Crystal & System & Theory & Remark & Lower bound on log10(r_uptake on Cu(111) / r_uptake on SiOCH) at 150 °C & Upper limit of log10 of the uptake rate on Cu(111) over that on SiOCH at 150 °C \\
\hline
pristine Cu(111) against a methylated amorphous SiO₂ model of SiOCH bearing 2.8 Si-CH₃ and 1.4 OH groups per nm² & initial uptake of bis(ethylcyclopentadienyl)ruthenium after the inhibitor (dimethylamino)trimethylsilane (100 Pa; a full layer wherever it stays), precursor at 10 Pa & transition-state theory on r²SCAN+rVV10 (no better than guessing on published processes) & this method missed its lab check on sticking probabilities; first steps on ideal surfaces, not a film's selectivity; one patch of a glass that a learned potential made; the limits are for a further step that takes 1 s or no time; the slab may have a lower form; this approach missed its lab check on selectivity; uptake on Cu(111) may be too high & 26.5 & 28.9 \\